Simulation summary

1. monoclinic Sn<sub>2</sub>S<sub>3</sub>Se (#8), ordered, space group Cm, 33% unlike pairs: PBE+D3(BJ) volume 23 Å³ per atom